Simulation summary

YLuSi₂ in Amm2, No. 38 was studied in DFT (PBEsol), where its transverse speed of sound in a polycrystal equals 3.254 km/s and its elastic Debye temperature equals 393.3 K.